{"compound": "monoclinic C5H4ClNO2", "space_group": "P2_1/c, monoclinic", "method": "r²SCAN+rVV10", "2p orbital population per N atom (occupied states)": 3.2, "nitrogen 2p band centre (filled states only, valence band top at zero) [eV]": -4.63, "3p orbital population per Cl atom (occupied states)": 5.0, "chlorine 3p band centre (filled states only, valence band top at zero) [eV]": -4.12}
{"compound": "Ca2Mn2Si2C", "space_group": "I4/mmm", "method": "r²SCAN+rVV10", "3d orbital population per Mn atom (occupied states)": 5.6, "occupied Mn 3d band center relative to the Fermi level [eV]": -3.42, "3p orbital population per Si atom (occupied states)": 3.6, "occupied Si 3p band center relative to the Fermi level [eV]": -2.76, "2p orbital population per C atom (occupied states)": 3.5, "occupied C 2p band center relative to the Fermi level [eV]": -4.29}
{"compound": "tetragonal MgLaGe", "space_group": "P4/nmm, tetragonal", "method": "DFT-r2SCAN", "5d orbital population per La atom (occupied states)": 2.3, "occupied La 5d band center relative to the Fermi level [eV]": -2.11, "4f orbital population per La atom (occupied states)": 0.1, "occupied La 4f band center relative to the Fermi level [eV]": -1.71, "4s orbital population per Ge atom (occupied states)": 1.5, "occupied Ge 4s band center relative to the Fermi level [eV]": -8.81}
{"compound": "tetragonal IrNi2YB", "space_group": "P4/mmm, tetragonal", "method": "DFT-r2SCAN", "2p orbital population per B atom (occupied states)": 2.8, "occupied B 2p band center relative to the Fermi level [eV]": -4.84}
{"compound": "CoSc2RhTe2", "space_group": "Pm", "method": "DFT-r2SCAN", "3d orbital population per Co atom (occupied states)": 8.2, "cobalt 3d band centre (filled states only, valence band top at zero) [eV]": -1.42, "3d orbital population per Sc atom (occupied states)": 2.0, "scandium 3d band centre (filled states only, valence band top at zero) [eV]": -2.35, "4d orbital population per Rh atom (occupied states)": 8.5, "rhodium 4d band centre (filled states only, valence band top at zero) [eV]": -2.77}
{"compound": "BiZrS2", "space_group": "C2/c", "method": "DFT-r2SCAN", "6s orbital population per Bi atom (occupied states)": 1.9, "occupied Bi 6s band center relative to the Fermi level [eV]": -10.99, "6p orbital population per Bi atom (occupied states)": 2.8, "occupied Bi 6p band center relative to the Fermi level [eV]": -2.87, "4d orbital population per Zr atom (occupied states)": 2.8, "3p orbital population per S atom (occupied states)": 4.6}
{"compound": "tetragonal AlGaHgTe4", "space_group": "I-4, tetragonal", "method": "r²SCAN+rVV10", "5s orbital population per Te atom (occupied states)": 1.7, "tellurium 5s band centre (filled states only, valence band top at zero) [eV]": -10.84, "5p orbital population per Te atom (occupied states)": 4.4, "tellurium 5p band centre (filled states only, valence band top at zero) [eV]": -2.23}
{"compound": "orthorhombic FeW2B2", "space_group": "Immm, orthorhombic", "method": "DFT-r2SCAN", "5d orbital population per W atom (occupied states)": 4.9, "occupied W 5d band center relative to the Fermi level [eV]": -3.83, "3d orbital population per Fe atom (occupied states)": 6.8, "occupied Fe 3d band center relative to the Fermi level [eV]": -2.77, "2p orbital population per B atom (occupied states)": 2.6, "occupied B 2p band center relative to the Fermi level [eV]": -5.25}